Calculated properties

Compound; Space group; Functional; Bulk modulus B [GPa]
monoclinic PtIr2PdGe2Si2; #6; MACE-MPA-0 (machine-learned potential); 174